Calculated properties

compound	space group	theory	real part of the dielectric constant at a wavelength of 633 nm	absorptive part ε2 of the complex permittivity for 633 nm light
Ti4Nb3Al9	No. 123	DFT-r2SCAN	-1.9	20
Mg2RhIn3	No. 194	DFT-r2SCAN	-3.7	24
CuAu2ZnGa	No. 11	DFT-r2SCAN	-18	21
Zr2PSe2	No. 166	r²SCAN+rVV10	5.0	11
Sc4PdCuGa2	No. 166	DFT-r2SCAN	2.6	13
MgIn2Bi	No. 123	r²SCAN+rVV10	-18	27
ScNi9Sb2	No. 123	DFT-r2SCAN	-8.6	24
IrPd2In4	No. 139	DFT-r2SCAN	0.00	9.6
Cu2SbSe3	C2/m	r²SCAN+rVV10	12	6.5
Mg2MoRh3	No. 123	DFT-r2SCAN	-8.9	25
Y5SiTe4	I4/m	r²SCAN+rVV10	6.4	5.2
half-Heusler LaPtBi	No. 216	r²SCAN+rVV10	4.0	31